Computed values

r2SCAN gives triclinic BaSi$_{5}$PN$_{9}$ (space group P1) a formation enthalpy of -1.21 eV atom⁻¹.
r2SCAN+rVV10 gives tetragonal WLi$_{3}$O$_{3}$F$_{3}$ (space group I$\bar{4}$m2) a formation enthalpy of -2.77 eV atom⁻¹.
r2SCAN predicts that orthorhombic Co$_{3}$B (space group Pnma) has a formation enthalpy of -0.11 eV atom⁻¹.
r2SCAN predicts that orthorhombic Mn$_{2}$Zr$_{3}$Si$_{3}$ (space group Cmcm) has a formation enthalpy of -0.78 eV atom⁻¹.
r2SCAN+U gives monoclinic SnCoKO$_{4}$ (space group P2/c) a formation enthalpy of -1.68 eV atom⁻¹.
r2SCAN gives monoclinic Fe$_{2}$LiO$_{3}$ (space group P2$_{1}$) a formation enthalpy of -1.70 eV atom⁻¹.
r2SCAN+rVV10 gives AgCuBr4 (space group P-1) a formation enthalpy of -0.33 eV atom⁻¹.
r2SCAN gives tetragonal Pd$_{2}$Mg$_{2}$Sr (space group I4/mmm) a formation enthalpy of -0.46 eV atom⁻¹.
r2SCAN+U gives Co2Cr2O7 (space group C2/m) a formation enthalpy of -1.49 eV atom⁻¹.
r2SCAN predicts that orthorhombic CuAuC$_{2}$N$_{2}$ (space group Immm) has a formation enthalpy of 0.30 eV atom⁻¹.
r2SCAN+rVV10 gives trigonal LuLiTe$_{2}$ (space group P$\bar{3}$m1) a formation enthalpy of -1.46 eV atom⁻¹.
PBE predicts that Rb2LiAlF6 (space group Fm-3m) has a formation enthalpy of -3.15 eV atom⁻¹.
r2SCAN+rVV10 gives NiBi2 (space group Fm-3m) a formation enthalpy of 0.09 eV atom⁻¹.
r2SCAN predicts that cubic AuBa$_{2}$P (space group Fm$\bar{3}$m) has a formation enthalpy of -1.06 eV atom⁻¹.
r2SCAN gives rhombohedral HfCdO$_{3}$ (space group R32) a formation enthalpy of -2.72 eV atom⁻¹.
r2SCAN+rVV10 predicts that HgV2O6 (space group C2/m) has a formation enthalpy of -2.10 eV atom⁻¹.